Compound	Case	Method	Remark	Result
outward N diffusion at the C49-TiSi2(021) surface with Si termination	axes a < c < b, 1.2 N atoms/nm², from its most stable site 2.37 to 4.73 Å deep to that up to 2.37 Å deep	BEEF-vdW on rescaled rev-vdW-DF2 geometries	not checked against measurements; the real surface would probably be partly covered by its own adatoms	overall ΔE‡ (no ZPE correction) 1.03 eV
Ge(111) with one H on each top Ge atom	etch step (*Ge)SiH2Cl + H(g) → *Ge• + SiH3Cl(g) (H• breaking the last Si-Ge back bond, from the Si side), 1.25 nm² cell	HSE06-D3(BJ)//r2SCAN+rVV10	this method missed its lab check on barriers; no saddle was found; semilocal DFT tends to lower or remove radicals' barriers	overall activation energy with desorption included, taken as the largest climb from any state to a later one 0.39 eV
β-Si3N4(0001) with 6.0 NH2 and 6.0 NH per nm²	reaction N-H* + TiCp(NMe2)3 → N-Ti(C5H5)(NMe2)2* + HNMe2 (first ligand exchange), 1.50 nm² cell	r2SCAN+rVV10	this method missed its lab check on barriers; includes a rearrangement after desorption	effective barrier with desorption included (largest climb from any state to a later one along the reaction path) 1.52 eV
aminated monoclinic HfO2(001), with 3.8 bridging NH2 and 3.8 bridging OH per nm²	etch step *Hf + *OH + HF(g) → *Hf-F + H2O(g) (HF turning OH into H2O), 1.06 nm² cell	HSE06-D3(BJ)//r2SCAN+rVV10	not checked against measurements; a higher saddle may lie on the way; other bonds change too; the path doesn't form the gaseous product; the surface is metastable, as it has a lower form	overall activation energy with desorption included, taken as the largest climb from any state to a later one 0.35 eV
diffusion of subsurface H toward the Mo(111) surface	the most weakly bound atom of an adsorbed layer of 15.5 H atoms/nm² (8 per cell), with the others left on the surface, from its most stable site 2.15 to 4.3 Å deep to that up to 2.15 Å deep	rev-vdW-DF2	not checked against measurements; the saddle leads to a state with another adatom moved	overall ΔE‡ (no ZPE correction) 0.24 eV; barrier zero-point correction ΔZPE -0.05 eV; ν_0(300 °C) 1.1e+13 s⁻¹
zinc-blende ZnS(110) bearing a full H2S layer (one per top Zn) that is one-third dissociated to SH and H	reaction S-H* + Ti(NMe2)4 → S-Ti(NMe2)3* + HNMe2 (first ligand exchange), 1.22 nm² cell	HSE06-D3(BJ)//r2SCAN+rVV10	r2SCAN+rVV10 missed its lab check on barriers; no saddle was found; the barrier from the intact adsorbed state is unknown; the reference surface relaxed to a lower form	overall reaction barrier, maximum energy rise from any state to a subsequent state, including product desorption 0.70 eV
α-cristobalite SiO2(101) with 4.9 single silanols per nm²	etch step (*O)2(*S)SiF + HF(g) + NH3(g) → (*O)(*S)SiF2 + *OH + NH3(g) (HF breaking the Si-O back bond, with NH3 as the proton's relay; S in place of one of the site's O neighbours), 1.63 nm² cell	HSE06-D3(BJ)//r2SCAN+rVV10	r2SCAN+rVV10 missed its lab check on barriers; a better way to the gas may need less; a higher saddle may lie on the way; the saddle covers only a later part of the step	overall activation energy with desorption included, taken as the largest climb from any state to a later one 1.78 eV
bare GaAs(110)	etch step *Ga + *AsH2 + HF(g) → *Ga-F + AsH3(g) (HF turning AsH2 into AsH3; once the site has reacted with 2 HF), 1.35 nm² cell	HSE06-D3(BJ)//r2SCAN+rVV10	not checked against measurements; a better way to the gas may need less	effective barrier (largest energy rise from an earlier to a later state along the pathway, including desorption) 1.24 eV
ZnF2(110) plus one ZnF2 unit	ligand transfer F* + HCl → Cl* + HF, which hands Cl to the added Zn atom (originally bonded to 5 F), 1.65 nm² cell	rev-vdW-DF2//r2SCAN+rVV10	r2SCAN+rVV10 missed its lab check on barriers; a more strongly bound state lies off this path; the product has a lower form	overall activation energy with desorption included, taken as the largest climb from any state to a later one 0.67 eV
P diffusion into the Co/Si-terminated CoSi2(110) surface	1.2 P atoms/nm², from its most stable site on the surface to that up to 2.15 Å deep	RPBE on rescaled rev-vdW-DF2 geometries	not checked against measurements; the saddle leads to a state with a displaced host atom	overall ΔE‡ (no ZPE correction) 3.41 eV
inward diffusion of S at the Si-terminated MnP-type RhSi(011) surface	axes b < a < c, 1.3 S atoms/nm², from its most stable site on the surface to that up to 2.15 Å deep	rev-vdW-DF2	not checked against measurements; the saddle leads to a state with a displaced host atom	overall ΔE‡ (no ZPE correction) 3.85 eV
hydroxylated α-Al2O3(0001) with 15.3 bridging OH per nm²	reaction O-H* + GeF4 → O-GeF3* + HF (first ligand exchange), 1.37 nm² cell	RPBE//r2SCAN+rVV10	r2SCAN+rVV10 missed its lab check on barriers; the path ends above the lowest product, and the step's own rise may be far lower	effective barrier with desorption included (largest climb from any state to a later one along the reaction path) 0.48 eV
RuAl(110) with 4.0 Cl per nm² on its terrace	etch step *RuCl2 + *Cl → RuCl3(g) (the Ru is an adatom, and takes Cl from the terrace), 1.00 nm² cell	rev-vdW-DF2//r2SCAN+rVV10	not checked against measurements; its electronic state is in doubt; r2SCAN+rVV10's magnetism here may be an artefact; the open-shell product is less sure	overall activation energy with desorption included, taken as the largest climb from any state to a later one 5.22 eV